DFT results

Ga2TiO5 in C2/c; DFT (r2SCAN); elastic stiffness C11: 307 GPa; elastic stiffness C12: 172 GPa; elastic stiffness C13: 153 GPa; elastic stiffness C22: 372 GPa; elastic stiffness C23: 159 GPa; elastic stiffness C33: 339 GPa
Pt6SnGe in No. 123; DFT (r2SCAN); computed energy gap: 0.00 eV
AmBrF in No. 129; DFT (r2SCAN); electron density-of-states effective mass: 0.33 m₀; effective conduction band density of states (300 K): 4.7e+18 cm^-3; ΔE to next CB (same spin): 0.01 eV; effective mass of a hole (m*h): 37 m₀; mdh*: 35 m₀; effective DOS Nv (T = 300 K): 5.2e+21 cm^-3
Cu3TaSe3S in No. 160; DFT (r2SCAN); magnitude of CQ(Ta): 192 MHz; highest zero-field quadrupole resonance frequency of the Ta nuclei: 41.1 MHz; Vzz at the Se nucleus: -7.52 ×10²¹ V/m²; EFG asymmetry parameter η at the Se site: 0.13; Vzz at the S nucleus: -4.50 ×10²¹ V/m²; EFG asymmetry parameter η at the S site: 0.00
Sc2Nb in No. 12; DFT (r2SCAN); elastic stiffness C46: -0.5 GPa
C3H7NO in P-1; r²SCAN+rVV10; n(N 2p) per atom summed over filled states: 2.9; band center ε_2p − E_VBM of occupied N states: -4.23 eV
Sc2GeAs in Cmcm; DFT (r2SCAN); ρλ product along the least favorable axis: 55.6 ×10⁻¹⁶ Ω m²
Sr3Si2B6O16 in No. 2; DFT (r2SCAN); E(VB) − E(VB−1): 0.01 eV